DFT results

LaV3O9 (P21/m), F on O's site | the study of a defect in HSE06 (with r2SCAN's lattice and size correction) | impurity donor depth below the bottom of the conduction band with the HSE06 hybrid functional 2.23 eV
Lu6Bi9MgTe24 (R3m, rhombohedral) | r2SCAN+rVV10 | magnetization M 0.00 μ_B/atom
ZnGa2Se2S2 (C2) | r2SCAN+rVV10 | bulk modulus 50 GPa
TaRuAs (F-43m) | r2SCAN | mean atomic volume 17.4 Å³ per atom
Fe8AuAl (R3m, rhombohedral) | r2SCAN | mean atomic volume 12.5 Å³ per atom
ternary skutterudite Rh2Ge3Se3 | r2SCAN+rVV10 | formation energy per atom -0.56 eV atom⁻¹
TlLaO2 (R-3m, rhombohedral) | HSE06 | calculated E_g^dir 2.82 eV | calculated E_gap with SO coupling 2.69 eV
BaWS4 (I41/acd, tetragonal) | r2SCAN | ε_∞ (r2SCAN) 4.15
Sc2SbSe2 (R-3m, rhombohedral), (0001) slab | r2SCAN+rVV10 | workfunction 6.11 eV
Li2AgI3 (C2/m), Te on I's site | the study of a defect (r2SCAN+rVV10, against HSE06's band edges, with one trapped carrier's self-interaction removed) | defect formation energy for a midgap Fermi level, minimized over the allowed atomic chemical potentials 0.57 eV
MgAl2SiP4 (I-42m) | r2SCAN | shear modulus 45 GPa | tensile modulus 115 GPa
Ag2Te2S (C2/m), (001) surface | RPBE (remark: on (001), nearest to Te) | dissociative adsorption barrier of gas-phase O2 (RPBE) 1.05 eV | E_ads(dissociated O2, adjacent fragments, RPBE) -1.72 eV | transition-state energy E_TS for dissociative adsorption of O2 with the RPBE functional 1.04 eV
Ca6Sb2Te3 (C2/m, monoclinic) | r2SCAN+rVV10 | mean atomic volume 35.6 Å³ per atom
CsLi2Bi (P63/mmc, hexagonal) | r2SCAN+rVV10 | shear modulus 11 GPa | tensile modulus 26 GPa
Li2Mo3Se4 (P-1), (001) surface | r2SCAN | surface energy 0.44 J/m2
Ca3B2N4 (I213, cubic), Na_Ca defect | r2SCAN, against HSE06's band edges | acceptor level above the VBM 1.48 eV | distance of the deepest charge transition level from the closer band edge 1.48 eV